First-principles data

r2SCAN meta-GGA gives thiogallate-type Hg2SnSe4 an aa component of the lattice thermal conductivity tensor at 300 K (BTE with r2SCAN force constants) of 1.02 W/m·K, a component of the lattice thermal conductivity tensor along b at 300 K (DFT-r2SCAN, BTE) of 1.02 W/m·K, a lattice thermal conductivity κL in the c direction at 300 K from the phonon BTE with the r2SCAN functional of 0.81 W/m·K, a r2SCAN BTE mean free path Λ50 at 50% thermal conductivity accumulation at 300 K of 57.2 nm, a mean κ_lat at 300 K with no phonon–isotope scattering (r2SCAN phonon BTE) of 0.96 W/m·K and a relative weight of four-phonon processes in the scattering of heat-conducting phonons at 300 K (r2SCAN Boltzmann transport) of 20.4 %. Boltzmann equation in r2SCAN predicts that Ba3TiS5 [I4/mcm, No. 140] has a proportion of κL due to wave-like phonon tunnelling at 300 K (Boltzmann equation, r2SCAN) of 36.00 %, a κph anisotropy ratio (max/min, 300 K, r2SCAN-BTE) of 1.06, a worst-direction phonon thermal conductivity kph at 300 K (Boltzmann transport, r2SCAN) of 0.64 W/m·K, an average phonon linewidth-to-frequency ratio at 300 K from the Boltzmann transport equation with r2SCAN of 7.00 % and a directionally averaged lattice contribution to the thermal conductivity at 300 K (DFT, r2SCAN) of 0.67 W/m·K. r2SCAN meta-GGA predicts that Na3GaS3 [P21/c, No. 14] has a static k value of 9.4. r2SCAN meta-GGA predicts that SnV2O6 [P42/mnm, No. 136] has a net magnetic moment μ of 0.22 Bohr magnetons per atom.